{"compound": "KNaS", "space_group": "Pnma", "method": "r2SCAN", "calculated density [g/cm3]": 2.09, "energy relative to competing phases [meV atom⁻¹]": -27, "cohesive energy [eV/atom]": 2.92}
{"compound": "Na2MgSnTe4", "space_group": "I-42m", "method": "r²SCAN+rVV10", "calculated density [g/cm3]": 3.90, "energy relative to competing phases [meV atom⁻¹]": 74, "cohesive energy [eV/atom]": 2.90}
{"compound": "In₂PdTe₃", "space_group": "Immm", "method": "PBEsol", "calculated density [g/cm3]": 7.71, "density of states at the Fermi level [per eV per atom]": 0.42}
{"compound": "Cu9P", "space_group": "Cmmm", "method": "r2SCAN", "calculated density [g/cm3]": 8.65, "cohesive energy [eV/atom]": 3.84, "density of states at the Fermi level [per eV per atom]": 0.304}